With r2SCAN, we obtain for the point defect $\mathrm{Au_{Zn}}$ in HfMgZn$_{2}$ (Fm-3m, #225) (substitution level 1/16) a N(E) within ~0.4 eV of E$_{F}$ of 0.298 states/eV per atom.
Calculations on the (10-10) Cu$_{4}$GaPd$_{7}$ surface (P-3m1, #164) (t$_{film}$ = 3.7 Å) with HSE06 (remark: doubtful: it includes the strain energy of another functional's geometry) yield an E$_{surf}$ of 1.48 J m-2.
With r2SCAN+rVV10, we obtain for a 2D slab of SeSnTeZn (P6$_{3}$mc, #186) (2L) (remark: doubtful) an ionization potential (IP) of 6.20 eV.
With r2SCAN, we obtain for a neutral Sb-on-Ni antisite (site 1 of 2) in Ni6InSb (P-6m2) (24-atom cell, from the pure elements) a formation energy E$_{f}$ of 1.78 eV.
Calculations on a neutral Ag-on-Au antisite (site 2 of 2) in Au2Ag (Pnma) (24-atom cell, Au-rich) with HSE06 (remark: doubtful: it includes the strain energy of another functional's geometry) yield a formation energy E$_{f}$ of 0.11 eV.
Calculations on a 2D slab of SSb$_{2}$SeTe (C2/m, #12) (2L) with r2SCAN+D3(BJ) yield a calculated E$_{g}$ (direct) of 0.406 eV.
Calculations on the point defect $\mathrm{P_{S}}$ (site 2 of 4) in ordered Mg$_{0.4}$Cd$_{0.6}$S$_{0.8}$Se$_{0.2}$ (Imm2, #44) (substitution level 1/20) with HSE06 yield a cell length a of 4.147 angstrom, a unit-cell edge length b of 4.124 angstrom, a cell parameter along the c axis of 29.31 angstrom, an average distance from the dopant site to its 4 nearest neighbors of 2.568 angstrom and a ΔV$_{atom}$/V$_{atom}$ of 0.221 %.
With LAK, we obtain for Sb$_{2}$SeTe$_{2}$ (P-1, #2) (remark: doubtful: it includes the strain energy of another functional's geometry) a heat of formation of -0.06 eV per atom.
With MS-B86bl, we obtain for a 2D slab of PdS$_{6}$Ti$_{2}$ (P-1, #2) (2L) a conduction band minimum below the vacuum level of 5.10 eV.
Calculations on the (010) surface of ZrPt6Zn5 (Cmmm) (18.0 Å film) with r2SCAN yield an E$_{surf}$ of 1.78 J m-2.
Calculations on the (110) AlFeGa surface (I4mm, #107) (t$_{film}$ = 10.7 Å) with PBEsol yield a net magnetic moment μ of 0.23 μB/atom.
Calculations on the (110) AlIr$_{2}$SbTa$_{2}$ surface (I-42d, #122) (t$_{film}$ = 10.7 Å) with r2SCAN+D3(BJ)-ATM yield an E$_{vac}$ − E$_{F}$ of 4.38 eV.